First-principles data

Compound & Case & Method & Remark & log10 of the reactive sticking probability at 300 °C, assuming no blocking by the layer \\
\hline
*N$_{2}$H$_{4}$ → *NH$_{2}$NH + *H on CO*-precovered Mo(321), 9.0 CO* nm⁻² & surface cell area 1.11 nm² & harmonic transition-state theory on r²SCAN+rVV10//rev-vdW-DF2 & the same calculation in rev-vdW-DF2 missed its lab check on clean surfaces' barriers; the layer has a lower arrangement that the search missed; counts from the reactant's rearranged layer; the search may have missed a lower arrangement of the layer; any barrier to entering the layer is left out & 0.0 \\
the reaction CH3CH(CH3)OH* → CH3C(CH3)OH* + H* on Ir(111) precovered with 2.5 Me-amd per nm² & 1.61 nm² cell, Me-amd: N,N'-dimethylacetamidinate & harmonic transition-state theory on RPBE//rev-vdW-DF2 & any barrier to entering the layer is left out; may be too fast, as any rise to the separated fragments isn't counted & -20.5 \\